Computed values

Si(NH2)3-N(SiH3)2 + H2SO4 reaction in water (Si–N bond breaking, silicon nitride cluster model), extra explicit H2O: 3, etchant: 1 mol/L, preassociated, mechanism: associative | ωB97M-V/C-PCM//B3LYP-D4 (remark: this method missed its lab check) | relative Gibbs energy of the pre-reactive complex (25 °C, separated reactants as zero): -26.9 kJ mol⁻¹ | relative Gibbs energy of TS1 (Si-O formation, 25 °C, separated reactants taken as zero): -8.9 kJ mol⁻¹ | Gibbs free energy of the first intermediate (adduct) relative to the separated reactants at 25 °C: -34.1 kJ mol⁻¹ | free energy of intermediate 2 (an adduct) with respect to the isolated reactants at 25 °C: -98.7 kJ mol⁻¹ | ΔG‡ for H transfer via TS3 measured from the separated reactants at 25 °C: -85.8 kJ mol⁻¹ | G(INT3, adduct) − G(separated reactants) at 25 °C: -82.5 kJ mol⁻¹
HCOOH(ads) on Rh(111) | r²SCAN+rVV10//rev-vdW-DF2 (remark: the same calculation in rev-vdW-DF2 missed its lab check; some starts fell apart, so it may be short-lived; the slab's lower magnetic state isn't used) | E_ads (negative if bound): -0.93 eV | E_form (ref. H2O(g), CH4(g), H2(g)): 1.32 eV
4H-SiC [P63mc], Pb on C's site, 4H polytype, hexagonal (h) C site, neutral, 1e20 defects/cm³ | HSE06 (partly with r²SCAN force constants) + T-matrix and Boltzmann transport (remark: the same calculation in r2SCAN missed its lab check; from a small supercell, whose images affect the defect strongly) | κL (⊥ c, 300 K): 130 W/(m·K) | lattice thermal conductivity along the c axis at 300 K: 118 W/(m·K)
orthorhombic BaPdAs2 [Cmcm, #63], r2SCAN-relaxed structure, c < a < b | r²SCAN + spin-orbit coupling + Boltzmann transport with a constant mean free path (remark: not checked against measurements) | transverse ordinary magnetoresistance Δρ/ρ0 (three-axis mean, B × mean free path = 100 T·nm): 2.4 % | transverse ordinary magnetoresistance Δρ/ρ0 (three-axis mean, B × mean free path = 1000 T·nm): 54 % | three-axis-averaged longitudinal orbital magnetoresistance at Bλ = 100 T·nm: 1.2 % | three-axis-averaged longitudinal orbital magnetoresistance at Bλ = 1000 T·nm: 22 %
AlN in non-crystalline form, reaction Al-N + NH3 → Al-NH2 + H-N of one molecule with one Al-N bond, at one 1.86 Å bond picked for a low product, with the attacked Al bonded to 4 N, and the leaving N to 4 Al at angles of 94°, 101° and 139° to the bond | r²SCAN+rVV10 (remark: barely checked against measurements; a learned potential made the glass; other bonds change too; probably about 0.2 eV too low, to judge by coupled cluster on molecules; the search is unsure in glasses with a metal; the attacked bond doesn't fully break; includes a lasting rearrangement of the glass) | ETS (vs. free gas + empty glass): 0.71 eV
gaseous In(tBu)2, name: bis(tert-butyl)indium | ωB97M-V//ωB97X-D3(BJ) (remark: not checked against measurements) | VIE: 6.29 eV | adiabatic ionization energy (AIE): 5.53 eV | vertical electron affinity: 1.01 eV | EA (adiabatic): 1.42 eV | vertical detachment energy (VDE) of the anion: 1.66 eV
splitting of AlH(CH2CHCH2)* into AlH* + CH2CHCH2* on the mixed aluminum/nickel-terminated NiAl(110) surface | RPBE//rev-vdW-DF2 (remark: this method puts whole depositions too far uphill) | reaction energy relative to isolated adsorbed species, without coadsorbate interactions: 0.63 eV
a free-standing (110) film of 8 cation layers cut from monoclinic (P21/c) ZrO2, with 3 H2O taken up on each face per 39 Å² cell | r²SCAN+rVV10 (remark: not checked against measurements) | effective coordination number (ECoN) of cation layer 1, counted from the surface (average of the two surfaces): 6.6 | effective coordination number (ECoN) of cation layer 2, counted from the surface (average of the two surfaces): 6.8 | effective coordination number (ECoN) of cation layer 3, counted from the surface (average of the two surfaces): 6.7 | effective coordination number (ECoN) of cation layer 4, counted from the surface (average of the two surfaces): 6.7
amorphous SiO2 film surface with an areal OH density of 4.1/nm², reaction C4H7O2* + H* → C3H8 + CO2* at a full inhibitor layer of butanoic acid (bound by nPrCOOH + OH* → C4H7O2* + H2O; 3.4 per nm²), cell footprint 1.45 nm² | optB88-vdW//r²SCAN+rVV10 (remark: r2SCAN+rVV10 missed its lab check on layers' densities and losses; one patch of a glass that a learned potential made; the slab has a lower form) | ΔE_rxn (separated products): 1.98 eV
vacant lattice site on the (10-12) surface of Ru in the hcp structure, in a larger cell of 128 sites, ideal cut, lowest-energy termination | r2SCAN meta-GGA (remark: not checked against measurements; uses lower magnetic states in which it wasn't relaxed; may include the magnetism of the slab's underside) | E_form vs. bulk: 0.77 eV
amorphous In-Ga-Zn-O (In:Ga:Zn = 5:1:6), O atom (bonded to 1 In, 1 Ga and 2 Zn; 2.87 Å from the defect) at interstitial H (charge -1; as H on metal; nearest metals Zn at 1.6 Å, In at 2.0 Å, Zn at 3.0 Å, Ga at 3.1 Å and Zn at 3.2 Å) | HSE06 on r²SCAN geometries (remark: such values missed their lab check; a learned potential made the glass; usually not the lowest form at this charge) | ¹⁷O quadrupolar coupling constant C_Q: 2.95 MHz
bimolecular gas-phase insertion step SiCl2 + RhCl3 → Rh(SiCl3)Cl2 | collision theory for hard spheres 5 Å across (remark: not checked against measurements; no saddle was found, and the real rate may be far lower; may be far slower at low pressure) | upper bound on log10 k_HPL at 100 °C (k in cm³/molecule/s): -9.6 | upper bound on log10 k_HPL at 200 °C (k in cm³/molecule/s): -9.5 | upper bound on log10 k_HPL at 300 °C (k in cm³/molecule/s): -9.5 | upper bound on log10 k_HPL at 400 °C (k in cm³/molecule/s): -9.4
cubic Al [Fm-3m, #225], point defect Y(Al) | RPBE + defect scattering theory | residual resistivity per atomic percent in the dilute limit: 4.36 μΩ cm per at.%
tetragonal SrAu2Ga2 [P4/nmm, #129], r²SCAN geometry | r²SCAN + spin-orbit coupling | Fermi velocity averaged over the Fermi surface: 7.02 ×10⁵ m/s
the reaction CCHCC* → CCHC* + C* on Ir(211) | harmonic transition-state theory on optB88-vdW//rev-vdW-DF2 (remark: the same calculation in rev-vdW-DF2 missed its lab check on barriers) | log10(kf/s⁻¹) at 200 °C: -2.8 | log10(kf/s⁻¹) at 300 °C: 0.0 | log10(kf/s⁻¹) at 400 °C: 1.9 | log10 kb (s⁻¹ per site, unit coverages) at 300 °C: -3.5
bare TiN(100), reaction hexyne → C6H9* + H* (by C-H scission, with the H going to the surface's N; hexyne = 3-hexyne), 1.16 nm² cell, gas at 10 Pa | transition-state theory on optB88-vdW//r²SCAN+rVV10 (remark: r2SCAN+rVV10 missed its lab check on sticking probabilities; with estimated vibrations) | log10 of the surface reaction rate constant relative to the adsorbed state, k in s⁻¹, T = 250 °C: 2.0